Q: What does r2SCAN give for Pr2NiIr (#11)?
A: The volume per atom is 23 Å³ per atom.